Simulation summary

r2SCAN+rVV10 and r2SCAN predicts that C₂H₆SeSCl₂ [P2₁, No. 4] has a vibrational frequency with the highest IR intensity of 199 cm⁻¹, a maximum IR mode intensity of 288 km/mol, a total IR intensity of 1402 km/mol and a wavenumber of the highest-lying longitudinal polar phonon of 3165 cm⁻¹.
r2SCAN predicts that CuPtRhS4 [Imma] has a Cu-projected ⟨ωph⟩ of 125 cm⁻¹, a Pt-projected ⟨ωph⟩ of 153 cm⁻¹, a Rh-projected ⟨ωph⟩ of 204 cm⁻¹ and a S-projected ⟨ωph⟩ of 311 cm⁻¹.